Calculations on an F atom (bonded to C) of intact adsorbed CH2F2 on a-HfO2 with OH coverage of 6.7 nm⁻² (coverage 0.84 per nm²) with r2SCAN+rVV10 (remark: one small patch, and a learned potential made the glass) yield a F-C bond distance of 1.36 Å and a height above the topmost non-hydrogen atom of the adsorbate-free surface of -1.4 Å.